Calculated properties

Calculations on Bi2TeO6 (space group Ccce) with DD-RSH-CAM+SOC yield a computed VBM–CBM gap of 3.3 eV. In the lab, FeP4 (monoclinic, P21/c) shows a band gap of 0.32 eV (300 K, thermal gap, twice the resistivity activation energy, resistivity vs temperature). With DD-RSH-CAM, we obtain for FeP4 (space group C2221, no. 20) a computed VBM–CBM gap of 1.7 eV.